Within r2SCAN+rVV10, the band of the umbrella of SiH3 bonded to Si (mixed with the umbrella of SiH3 bonded to Ge; one mode per cell) at the reacting site after the step Si2H6(g) → SiH3* + SiH3* (at two bonded surface atoms (bare Si and bare Ge)) on H/Si(110) (H-capped everywhere but the reacting site) (lateral cell size 1.3 nm²) (remark: the product may have lower forms) is found to have a weight of the assigned motion in the band of 61 %. The band of the symmetric B-O stretch of OH bonded to B (mixed with the Si-O stretch of O bonded to B and Si; motion of the slab's own bonds; one mode per cell) at the reacting site before the step B-O-H* + Hf(NMe2)4 → B-O-Hf(NMe2)3* + HNMe2 (earlier: BCl3 binds at O-H and loses Cl as HCl, then H2O replaces the grafted group's Cl with OH, releasing HCl (twice)) on α-cristobalite SiO2(101) with 4.9 single silanols per nm² (1.6 nm² cell) was studied in r2SCAN+rVV10 (remark: less sure, as it couples to atoms that were held), where its weight of the assigned motion in the band equals 29 %. Within r2SCAN+rVV10, the band of the Al-N stretch of NH2 bonded to Al (mixed with the motion of the slab's own bonds; the higher in wavenumber of 2 such; one mode per cell) on AlN(0001) with 0.75 ML NH2 and 0.25 ML NH3 on the top-layer Al atoms (lateral cell size 1.0 nm²) (remark: the slab has an unscreened polarization field; less sure, as it couples to atoms that were held) is found to have a weight of the assigned motion in the band of 64 %. Within r2SCAN+rVV10, the band of the C-C stretch of CH3 bonded to C (one mode per cell) at the reacting site after the step O-H* + Hf(MeCp)2Me(OMe) → O-Hf(MeCp)2(OMe)* + CH4 on (0001)-oriented α-Al2O3 with a hydroxylated surface (15.3 bridging OH sites/nm²) (lateral cell size 1.4 nm²) (remark: the product may have lower forms) is found to have a weight of the assigned motion in the band of 29 %. The band of the bend of NH bonded to Ru and Si (mixed with the bend of NH bonded to two Si; rock of CH2 bonded to two C; the lower in wavenumber of 2 such; one mode per cell) at the reacting site after the step N-H* + Ru(EtCp)(dmpd) → N-Ru(EtCp)* + Hdmpd (dmpd = 2,4-dimethylpentadienyl) on β-Si3N4(0001) with NH2 and NH coverages of 6.0 and 6.0 nm⁻² (lateral cell size 1.5 nm²) was studied in r2SCAN+rVV10 (remark: the product may have lower forms), where its weight of the assigned motion in the band equals 29 %. Within r2SCAN+rVV10, the band of the antisymmetric deformation of CH3 bonded to C (mixed with the umbrella of CH3 bonded to C; the 3rd highest in wavenumber of 3 such; one mode per cell) at the reacting site after the step Cu(acac)2 → Cu(acac)* + acac* on clean Ru(0001) surface (lateral cell size 1.0 nm²) (remark: the product may have lower forms) is found to have a weight of the assigned motion in the band of 58 %. The band of the bend of CH bonded to two C and Ir (mixed with the C-C stretch of CH bonded to two C and Ir; skeletal bend at CH bonded to two C and Ir; the 5th highest in wavenumber of 6 such; one mode per cell) at the reacting site after the step Pt(MeCp)Me3 → Pt(MeCp)Me2* + Me* on clean Ir(111) surface (lateral cell size 1.0 nm²) was studied in r2SCAN+rVV10 (remark: other bonds also changed, which the equation doesn't show; the product may have lower forms), where its weight of the assigned motion in the band equals 42 %. The band of the skeletal bend at Mo bonded to Cl and five O (mixed with the antisymmetric Zr-O stretch of O bonded to Mo and two Zr; one mode per cell) at the reacting site after the step O-H* + MoO2Cl2 → O-MoO2Cl* + HCl on hydroxylated (001)-oriented monoclinic ZrO2 surface with 7.5 × 10¹⁴ bridging OH/cm² (lateral cell size 1.1 nm²) was studied in r2SCAN+rVV10 (remark: the product may have lower forms; less sure, as it couples to atoms that were held), where its weight of the assigned motion in the band equals 29 %. Within r2SCAN+rVV10, the band of the skeletal bend at CH bonded to two C and Ru (mixed with the antisymmetric Ru-C stretch of CH bonded to two C and Ru; the lower in wavenumber of 2 such; 2 modes per cell) at the reacting site after the step RuCp2 → Ru(C5H5)* + C5H5* on clean Rh(111) surface (lateral cell size 1.0 nm²) (remark: the product may have lower forms) is found to have a weight of the assigned motion in the band of 75 %.